YVO4 (space group P4/nbm)
functional: PET-OMat-S (machine-learned potential)
orientation-averaged phonon thermal conductivity at 300 K: 4.071 W m⁻¹ K⁻¹
direction-averaged lattice contribution to the thermal conductivity at 300 K with every element isotopically pure: 4.074 W m⁻¹ K⁻¹
observed: YVO4 (I41/amd): thermal conductivity = 7 W/(m K) (single crystal, along a, undoped, approximate literature average)

Ag2InGaO4 (space group P-3m1)
functional: DFT-PBEsol
average volume per atom: 13.2 Å3/atom

HfRuAl2 (space group F-43m)
functional: DFT (r2SCAN)
remark: doubtful: the gap is so narrow that the bands may be inverted
conduction-band effective mass: 0.29 mₑ

SrGeO3 (space group Pm-3m)
functional: revTPSS
formation enthalpy: -2.29 eV per atom